Computed values

1. Zr3Ti5N4 in Amm2, neutral N vacancy (next to 4 Ti and 2 Zr), 24-atom cell: PBEsol average outward breathing displacement of the defect's nearest neighbours 0.054 Å, maximum host-atom displacement 0.124 Å
2. silica in P6_322, hexagonal, neutral O vacancy defect (site 1 of 2), 36-atom cell: PBEsol average outward breathing displacement of the defect's nearest neighbours -0.315 Å, maximum host-atom displacement 0.633 Å